DFT results

- adsorbate-free Co (0001) facet, surface Co atom (bonded to 9 Co, and to C of the adsorbate; 0.1 Å above the adsorbate-free surface's top heavy atom; one of 3 alike) beside intact adsorbed benzene, adsorbed at a surface density of 1.19 × 10¹⁴ per cm²: r²SCAN on r²SCAN+rVV10 geometries initial-state Bader charge of Co (no core hole) 0.13 e, Bader charge on core-ionised Co, counting the hole's positive charge 0.01 e, ground-state μ_spin(Co) 1.63 Bohr magnetons, spin magnetic moment localised on the cobalt site with the core-level vacancy present 0.34 Bohr magnetons